Computed values

When TlCuRhCl<sub>6</sub> [C2] is calculated with HSE, the calculated bandgap energy is 1.9 eV. We ran r²SCAN on CaNiGe3 [I4mm] and found that its magnitude of e²qQ/h at the Ni site is 8.39 MHz and its highest-frequency Ni NQR line is 4.20 MHz. We ran r²SCAN on LaNi<sub>2</sub>Cu [R-3m] and found that its absorptive part of the interband relative permittivity at 3 eV is 12 and its absorptive part of the interband relative permittivity at 5 eV is 5.7. When CuSO<sub>4</sub> (copper sulphate) [P2<sub>1</sub>/m] is calculated with r2SCAN+rVV10, the bulk-to-shear modulus ratio is 1.49, the v<sub>l</sub> is 3.83 km s⁻¹, the transverse elastic wave velocity v<sub>t</sub> is 2.28 km s⁻¹, the mean sound speed is 2.52 km s⁻¹, the characteristic Debye temperature Θ is 326 K and the amorphous limit of the lattice thermal conductivity is 0.88 W/(m·K).